HSE gives a substitutional N impurity at the O site (N_O) in baddeleyite-type HfO2 (Wyckoff 4e, neighbour shell 3 × Hf + 1 × O, d_avg = 2.19 Å) (remark: not checked against measurements) a ZPL energy for electron capture by the 0 charge state of 3.54 eV, a lattice relaxation energy for electron capture by the 0 charge state of 1.30 eV, a ⟨ħω⟩ (e⁻ capture, initial q = 0) of 50 meV, a S (Huang–Rhys, lower bound) for e⁻ capture at q = 0 of 25.8, a classical barrier height Eb for radiationless electron capture at defect charge 0 of 0.96 eV and a free-to-bound emission peak (radiative electron capture, initial q = 0) of 2.24 eV.
HSE predicts that a substitutional Er impurity at the W site (Er_W) in 2H-WSe2 [P6_3/mmc, hexagonal] (remark: the carriers may be the host's own; not checked against measurements) has a ZPL energy for electron capture by the 0 charge state of 1.10 eV, a lattice relaxation energy for electron capture by the 0 charge state of 0.02 eV, a free-to-bound emission peak (radiative electron capture, initial q = 0) of 1.07 eV and an emission FWHM at 300 K for electron capture in charge state 0 of 0.08 eV.
HSE gives a substitutional Ge impurity at the Ga site (Ge_Ga) in GaP (remark: a lower state may be missing; a charge may not be stable; this method missed its lab check on levels) a zero-phonon line for hole capture in charge state 0 of 1.99 eV, a lattice relaxation energy for hole capture by the 0 charge state of 0.24 eV, a mean phonon energy Eph for capture of a hole by the 0 charge state of 38 meV, a lower limit on the Huang–Rhys factor for hole capture by a center of charge 0 of 6.3, a classical nonradiative hole-trapping barrier (defect charge 0 before capture) of 3.28 eV and a photoluminescence peak energy for radiative recombination of a valence-band hole with the defect in charge state 0 of 1.76 eV.
HSE predicts that interstitial Ti in HfZrO4 [Cmmm] (remark: a lower state may be missing; this method missed its lab check on levels) has a zero-phonon line for hole capture in charge state +3 of 2.80 eV, a lattice relaxation energy for hole capture by the +3 charge state of 1.13 eV, a mean phonon energy Eph for capture of a hole by the +3 charge state of 72 meV, a lower limit on the Huang–Rhys factor for hole capture by a center of charge +3 of 15.8, a classical nonradiative hole-trapping barrier (defect charge +3 before capture) of 0.61 eV and a photoluminescence peak energy for radiative recombination of a valence-band hole with the defect in charge state +3 of 1.67 eV.
r²SCAN with HSE06 band edges gives P on Ti's site in Pb2ZrTiO6 [R3m] (remark: this method missed its lab check on levels) a zero-phonon line for hole capture in charge state -1 of 2.68 eV, a lattice relaxation energy for hole capture by the -1 charge state of 1.62 eV, a mean phonon energy Eph for capture of a hole by the -1 charge state of 39 meV, a classical nonradiative hole-trapping barrier (defect charge -1 before capture) of 0.17 eV and an emission linewidth at 300 K for hole capture by the -1 charge state of 0.74 eV.
HSE gives Li at an interstitial site (Li_i) in diamond (C) (remark: the carriers may be the host's own; a lower state may be missing; this method missed its lab check on levels) a zero-phonon line for hole capture in charge state 0 of 4.74 eV, a lattice relaxation energy for hole capture by the 0 charge state of 1.40 eV, a mean phonon energy Eph for capture of a hole by the 0 charge state of 79 meV, a lower limit on the Huang–Rhys factor for hole capture by a center of charge 0 of 17.7, a classical nonradiative hole-trapping barrier (defect charge 0 before capture) of 1.98 eV and a photoluminescence peak energy for radiative recombination of a valence-band hole with the defect in charge state 0 of 3.33 eV.
DD-RSH-CAM gives a substitutional W impurity at the Ba site (W_Ba) in tetragonal BaTiO3 (remark: the perfect host is probably unstable at 0 K) a zero-phonon line for hole capture in charge state +3 of 2.71 eV, a lattice relaxation energy for hole capture by the +3 charge state of 0.91 eV, a mean phonon energy Eph for capture of a hole by the +3 charge state of 81 meV, a classical nonradiative hole-trapping barrier (defect charge +3 before capture) of 0.90 eV, a photoluminescence peak energy for radiative recombination of a valence-band hole with the defect in charge state +3 of 1.81 eV and an emission linewidth at 300 K for hole capture by the +3 charge state of 0.67 eV.
r²SCAN with HSE06 band edges gives a substitutional Si impurity at the N site (Si_N) in ordered Sc0.125Al0.875N [Cm, monoclinic] (ordered alloy, Wyckoff position 2a, coordinated by 4 Al at an average distance of 1.94 Å) (remark: this method missed its lab check on levels) a zero-phonon line for hole capture in charge state -1 of 2.87 eV, a lattice relaxation energy for hole capture by the -1 charge state of 0.68 eV, a mean phonon energy Eph for capture of a hole by the -1 charge state of 69 meV, a lower limit on the Huang–Rhys factor for hole capture by a center of charge -1 of 9.8, a classical nonradiative hole-trapping barrier (defect charge -1 before capture) of 1.79 eV and an emission linewidth at 300 K for hole capture by the -1 charge state of 0.55 eV.